Computed values

| Crystal | Space group | Case | Theory | Remark | Defect formation energy [eV] |
|---|---|---|---|---|---|
| Ta2MoN3 | P-62m | neutral V_N center, 36 atoms per supercell, pure elements as reference | PET-OMat-S (machine-learned potential) | - | 2.6 |
| BaLaBi | I4/mmm | neutral V_La center, 30 atoms per supercell, pure elements as reference | PET-MAD-S 1.6 (machine-learned potential) | - | 0.7 |
| Ru4Ir4Co | I4/mmm | neutral Co_Ru center, 27 atoms per supercell, pure elements as reference | GGA-PBEsol | - | 0.2 |
| BaSr2CaSe4 | P2/m | neutral Ca-on-Ba antisite, 32-atom cell, from the pure elements | r²SCAN+rVV10 | doubtful: it includes the strain energy of another functional's geometry | 0.2 |
| Ba3Cu2Fe2O5Se2 | I4/mmm | neutral Se vacancy, 28-atom cell, from the pure elements | r2SCAN meta-GGA | not the ground state | 3.1 |
| Ba2TiRuO6 | Fm-3m | neutral Ru vacancy, 40-atom cell, from the pure elements | r2SCAN meta-GGA | - | 5.4 |
| In3Ga3SeTe5 | Cm | neutral V_Ga center (site 3 of 3), 36 atoms per supercell, pure elements as reference | r²SCAN+D3(BJ) | - | 2.2 |
| ScIn6AlN8 | C2/m | neutral N vacancy (site 3 of 4), 32-atom cell, from the pure elements | r2SCAN meta-GGA | - | 2.9 |
| SrPt3 | R-3m | neutral V_Pt center (site 3 of 3), supercell size: 36 atoms, chemical potential limit: Pt-rich | r²SCAN-L | doubtful: it includes the strain energy of another functional's geometry | 1.7 |
| Pd9GaSn2 | I4mm | neutral Ga_Sn center (site 2 of 2), 24 atoms per supercell, pure elements as reference | r²SCAN+SOC | doubtful: it includes the strain energy of another functional's geometry | -0.1 |
| Zr2TiSiO8 | Cmm2 | neutral V_Zr center (site 2 of 2), 48 atoms per supercell, pure elements as reference | r2SCAN meta-GGA | - | 15.6 |
| BaAu11Zn | P-1 | neutral N_i center, 26 atoms per supercell, pure elements as reference | AM05 | doubtful: it includes the strain energy of another functional's geometry | 2.1 |
| Nb3Zn | Pm-3n | neutral Zn_Nb center, supercell size: 32 atoms, chemical potential limit: Nb-rich | GGA-PBEsol | - | 0.0 |
| Mg3Ir2PtIn3 | P-62m | neutral V_Mg center, 27 atoms per supercell, pure elements as reference | HSE06 hybrid DFT | doubtful: it includes the strain energy of another functional's geometry | 1.7 |
| La2GeMoO8 | I-4 | neutral V_O center (next to 1 Mo), 24 atoms per supercell, pure elements as reference | HSE06 hybrid DFT | doubtful: it includes the strain energy of another functional's geometry | 4.8 |
| ScRuGa5 | P4/mmm | neutral V_Sc center, 28 atoms per supercell, pure elements as reference | SevenNet-0 (machine-learned potential) | - | 2.4 |
| Ca4PdAu2Ag | R-3m | neutral V_Ag center, 32 atoms per supercell, pure elements as reference | r2SCAN meta-GGA | - | 0.4 |
| NbMo11Al4 | I-42m | neutral V_Mo center (site 1 of 3), 32 atoms per supercell, pure elements as reference | MACE-MPA-0 (machine-learned potential) | - | 2.7 |
| RuNiAl12 | Amm2 | neutral Al vacancy (next to 10 Al and 1 Ru), 42-atom cell, from the pure elements | GGA-PBEsol | - | 0.0 |
| Ti2WTa2C5 | R3m | neutral V_C center (next to 3 Ti and 3 W), 40 atoms per supercell, pure elements as reference | r2SCAN meta-GGA | - | 0.3 |
| Y3Zn2Al7 | R-3m | neutral Al-on-Zn antisite, 48-atom cell, from the pure elements | SOGGA | doubtful: it includes the strain energy of another functional's geometry | 0.4 |
| Mg3Pt2Au | P4/mmm | neutral V_Au center, 54 atoms per supercell, pure elements as reference | r²SCAN+SOC | doubtful: it includes the strain energy of another functional's geometry | 1.0 |
| RhPd7 | Fm-3m | neutral B_i center, supercell size: 32 atoms, chemical potential limit: Rh-rich | LAK | doubtful: it includes the strain energy of another functional's geometry | -0.4 |
| Sc4BBrCl4 | C2/m | neutral V_Sc center (next to 2 B, 2 Br and 2 Cl), 30 atoms per supercell, pure elements as reference | HSE06 hybrid DFT | doubtful: it includes the strain energy of another functional's geometry | 2.6 |